Calculated properties

- K4RuN6O12 (R-3): MVS computed maximum gap around the Fermi energy 2.760 eV, computed electronic gap between occupied and empty levels 2.760 eV